Calculated properties

Formula & Space group & Case & Functional & Remark & Result \\
\hline
sapphire (Al$_{2}$O$_{3}$) & - & substitutional Rh on the Al site, charge -1, spin 1/2, about C1 symmetry, nucleus: O with 3 Al at 1.82 to 1.98 Å and 1 Rh at 2.07 Å, 2.07 Å from the atom with the most spin & DD-PBE0 on HSE06 geometries & - & ¹⁷O hyperfine coupling (A$_{xx}$ + A$_{yy}$ + A$_{zz}$)/3 -13.3 MHz; anisotropic ¹⁷O hyperfine coupling constant b (A∥ = a + 2b) -2.56 MHz; C$_{Q}$(¹⁷O) 2.60 MHz; Voronoi spin population of the atom 0.010 electrons \\
Al1 Os1 & Pm$\bar{3}$m & vacancy-mediated Ir diffusion, at an Os lattice site with a paired Os vacancy, rich limits bounded by the pure elements or by spontaneously forming vacancies, no competing compounds included & PBEsol on r2SCAN geometries & the same calculation in r2SCAN missed its lab check; an upper bound; diffusion in real samples may be far faster & Q with thermal equilibrium vacancies (Os-rich limit) 4.41 eV; Q with thermal equilibrium vacancies (Al-rich limit) 3.71 eV \\
zinc-blende InAs & F-43m & W on In's site, charge +1, 2 unpaired electrons, no free-carrier scattering & r2SCAN + T-matrix and Boltzmann transport & this method missed its lab check on dopants that give free carriers; the defect's scattering is probably a little low; leaves out scattering by the defect's spin or reorientation; the host's gap nearly or wholly closes in this functional & defect concentration at which κ$_{latt}$(300 K) is 10% below its defect-free value 2.8e+19 cm⁻³; defect concentration at which κ$_{latt}$(300 K) is 50% below its defect-free value 4.1e+20 cm⁻³ \\
(2×2)-O/Ru(0001) (0.25 ML, hcp hollow) & - & intact adsorbed TiBr4, θ = 0.99 nm⁻² & r2SCAN on r2SCAN+rVV10 geometries & partly dissociated, with a bond stretched by over 18%; at best metastable, as a reacted form is lower; a bond of the surface opens & work function of the adsorbate-covered surface 5.41 eV \\
periclase (MgO) & - & substitutional Sc on the Mg site adjacent to a vacant Mg site, charge +2, spin 3/2, about C2v symmetry, nucleus: Mg with 6 O at 2.01 to 2.24 Å, 2.24 Å from the atom with the most spin, mean of 2 alike & PBEsol on HSE06 geometries & the isotropic part lacks core polarization & A$_{iso}$(²⁵Mg) 0.95 MHz; axial component b of the ²⁵Mg hyperfine tensor (A$_{∥}$ = A$_{iso}$ + 2b) -0.17 MHz \\
perovskite-type SrTiO$_{3}$ in which barium replaces 1 of the strontium atoms and zirconium replaces 1 of the titanium atoms in 8 formula units & - & one quasi-random cell, stress-free, space group R3, pseudocubic axes a ≤ b ≤ c & DFT (PBEsol) & the same calculation in r2SCAN+rVV10 missed its lab check; the cell is polar, so this may be a frozen ferroelectric's response; omits the quantum motion that keeps real SrTiO3 non-polar & polar soft-mode frequency ω$_{SM}$ along a 82 cm-1; frequency of the soft mode polarized along b 82 cm-1; ω$_{soft}$ (E ∥ c) 82 cm-1; Δε$_{soft}$/ε$_{ion}$ along a 0.11; soft-mode fraction of the ionic dielectric constant along b 0.11; soft-mode dielectric strength normalised to the sum over all polar phonons (E ∥ c) 0.11 \\
diamond cubic Si & Fd$\bar{3}$m & Pt at a substitutional site adjacent to the O interstitial, total magnetic moment 0 μB for q = 0 and 1 μB for q = -1 & DD-r2SCAN & - & (0/1−) level relative to the valence band maximum 0.88 eV; (0/1−) level's depth below the conduction band minimum 0.27 eV \\
amorphous mixed oxide of indium, gallium and zinc in the atomic proportions 1:2:1 & - & O atom (bonded to 1 Ga and 2 Zn; 2.95 Å from the defect) at interstitial H (charge -1; as a hydroxyl; nearest metals Zn at 2.3 Å, Zn at 2.4 Å, Zn at 2.6 Å, Ga at 2.8 Å and Ga at 3.5 Å) & DFT (r2SCAN) & not checked against measurements; a learned potential made the glass; metals trap two of the electrons, and in HSE06 such forms are almost never as stable as charge +1; includes a lasting rearrangement of the glass; without the cell's charged background, about 0.2 eV higher per unit of positive charge; with the core hole its sign may differ & initial-state O 1s core-level binding energy shift relative to the O average in the defect-free film -0.46 eV; O 1s binding energy shift in the initial-state approximation, relative to the same atom without the defect -0.26 eV \\
wet-etch step in which water, with the help of NH$_{3}$(aq), cleaves the B-O bond of BF$_{2}$-OSi(OH)$_{3}$ (model cluster for borosilicate glass) & - & 3 additional explicit water molecules, 1 M etchant, associative mechanism & ωB97M-V/SMD//B3LYP-D4 & this method missed its lab check; no saddle was found, so a constrained structure stands in for it & relative Gibbs energy of TS3 (B-O scission, 25 °C, separated reactants = 0) 6.4 kJ mol⁻¹ \\
transition state of the gas-phase silylation Rh(EtCp)(cod) + SiH4 → Rh(SiH3)(cod) + EtCpH & - & singlet path, step 1 of 2; EtCpH: 1-ethylcyclopentadiene, cod: 1,5-cyclooctadiene & ωB97X-D3(BJ) & - & H–C distance (bond formed in the reaction) 2.30 Å; bond order (Mayer) of the H–C bond formed on going from reactants to products 0.00 \\
gaseous Bi(OtBu)3 & - & name: tris(tert-butoxo)bismuth & binary-encounter-Bethe (BEB) theory on G0W0 levels//ωB97X-D3(BJ) & this method missed its lab check & maximum total ionisation cross section by electron impact 45.8 Å² \\
clean a-InGaZnO$_{4}$ & - & band of the antisymmetric C-H stretch of CH3 bonded to Ga (2 modes per cell) at the reacting site before the step AlMe2* → AlMe* + Me* (earlier: AlMe3 monomer dissociates at its bond to Me), lateral cell size 1.2 nm² & r2SCAN+rVV10 & not checked against measurements; one small patch, and a learned potential made the glass & I$_{IR}$ per cell (E ⊥ surface) 0.6 km/mol \\
wurtzite GaN & - & substitutional Be on the Ga site adjacent to a vacant Ga site, total magnetic moment 2 μB for q = 0 and 3 μB for q = -1 & HISS & the same atoms are lower as another defect; may be a broken-symmetry spin state; the spin is unsure; such values missed their lab check & vertical luminescence energy for conduction-band electron capture, initial defect charge 0 1.81 eV; vertical photoionization energy for electron emission from charge state -1 3.21 eV; E$_{em}$^vert (h⁺ capture, initial q = -1) 0.85 eV; Franck-Condon photoionization energy for hole release from charge 0 2.25 eV \\
wurtzite AlN & - & substitutional Fe on the Al site, charge +1, spin 2, about C3v symmetry, nucleus: Al with 4 N at 1.89 to 1.90 Å, 4.36 Å from the atom with the most spin, mean of 3 alike & DD-PBE0 on HSE06 geometries & the isotropic part lacks core polarization & isotropic hyperfine parameter a for ²⁷Al 0.14 MHz; ²⁷Al anisotropic hyperfine constant b (A∥ = a + 2b) 0.26 MHz \\
aqueous Ge–Ge bond scission in the Ge model cluster Ge(OH)$_{2}$F–GeH$_{3}$ by HF & - & with 3 extra explicit water molecules and 1 M etchant, via an associative route other than the lowest route identified & r2SCAN-D4/SMD//B3LYP-D4 & this method missed its lab check; the vibrations don't confirm a saddle; ωB97M-V's barriers for Ge and SiGe are far above those from measured etch rates & effective activation Gibbs energy at 25 °C (maximum rise above the lowest preceding minimum, reactants included) 162.8 kJ mol⁻¹ \\
CuCl (110) surface & - & ligand transfer Cl* + HI → I* + HCl, which hands I to a top Cu atom (originally bonded to 3 Cl), lateral cell area of 1.60 nm² & rev-vdW-DF2//r2SCAN+rVV10 & not checked against measurements; includes a rearrangement after desorption; the whole slab distorted, so it may not be the real surface & E$_{des}$ of the gaseous product -0.21 eV \\
Mo3 Si1 & Pm$\bar{3}$n & vacancy-mediated Zn diffusion, Mo-site substitutional–vacancy pair, vacancy also on the Mo site & DFT (r2SCAN) & not checked against measurements & solute–vacancy binding energy (positive = attractive) 0.62 eV \\
TiSi2 & Cmcm & P migration by the interstitial mechanism, at rest P takes a site of Si and pushes that atom out, at the highest saddle for diffusion within the (010) plane, P next to 4 Si and 1 Ti, host Si displaced off the lattice sites & DFT (r2SCAN) & - & d$_{min}$(P-Si) 2.09 Å; d$_{min}$(P-Ti) 2.18 Å; off-center displacement of P from the vacancy at the nearest ideal Si site 1.36 Å; site-to-site distance d for the P jump 2.00 Å \\
splitting of the Si–N linkage of Si(OSiH$_{3}$)$_{2}$(NH$_{2}$)-NHSiH$_{3}$ (a molecular model of silicon oxynitride) by the H$_{2}$F$_{3}$⁻ anion in aqueous media & - & 3 additional explicit water molecules, 1 M etchant, associative mechanism & ωB97M-V/SMD//B3LYP-D4 & this method missed its lab check & electronic energy of adduct INT3 minus the sum of the electronic energies of the isolated reactants -168.8 kJ mol⁻¹; electronic energy of the fourth saddle point (Si–N dissociation step) relative to the separated-reactant asymptote -135.1 kJ mol⁻¹; product complex (PC) electronic energy relative to infinitely separated reactants -189.5 kJ mol⁻¹ \\
Ta4N5 & I4/m & F migration by the interstitial mechanism, on the way F takes a site of N and pushes that atom out, in the fastest direction, along [001], under 1 bar each of HF and H2, as if the solution stayed dilute and no compound formed & RPBE + harmonic transition-state theory on rescaled r2SCAN geometries and vibrations & not checked against measurements; one hop wasn't confirmed by a DFT saddle, so a barrier may be higher & log10 permeability in atoms/(m·s) at 100 °C -62.8; log10 permeability in atoms/(m·s) at 400 °C -26.8; log10 permeability in atoms/(m·s) at 800 °C -10.0 \\
SiN:H (Si-rich, amorphous, H content 13 at.%, model Si$_{52}$N$_{56}$H$_{16}$) & - & one triplet O2 molecule, most stable site in a single supercell, center 2.04 Å from the nearest unperturbed host atom, shortest guest–host distance d(O–H) = 2.13 Å & rev-vdW-DF2 on r2SCAN+rVV10 geometries & not checked against measurements; the glass is a bond-switching model; the search can miss sites where the gas takes an electron or reacts & E(host + dissolved gas) − E(host) − E(free gas) 0.14 eV \\
a shorted capacitor of polar (Pca21) ZrO2 (001) on Ti-ended TiN(111) and under Mo(110) & - & 8 cation planes thick, rock-salt TiN and bcc Mo strained to fit the film, abrupt single-domain model, polarization counted from cubic fluorite & PBEsol on r2SCAN+rVV10 geometries & not checked against measurements & areal energy difference ΔE/A (polarised up minus polarised down) -0.54 J m-2 \\
Ag & Fm-3m & vanadium (V, which isn't a vacancy) on Ag's site next to a vacancy of Ag, in the lowest form on its migration path & DFT (r2SCAN) & - & on-site magnetic moment of the solute 2.9 μB; ΔM$_{tot}$ (defective minus pristine cell) 3.9 μB \\
amorphous In$_{2}$O$_{3}$ (a-In$_{2}$O$_{3}$) & - & In atom (bonded to 5 O; 3.18 Å from the defect) at interstitial H (charge -1; as a hydroxyl; nearest metals In at 2.6 Å, In at 2.7 Å, In at 2.9 Å, In at 3.2 Å and In at 3.2 Å) & DFT (r2SCAN) & such values missed their lab check, which had only other elements; a learned potential made the glass; metals trap two of the electrons, and in HSE06 such forms are almost never as stable as charge +1; includes a lasting rearrangement of the glass & ¹¹⁵In nuclear quadrupole coupling constant (C_Q) 109 MHz; electric-field-gradient (EFG) asymmetry η 0.73 \\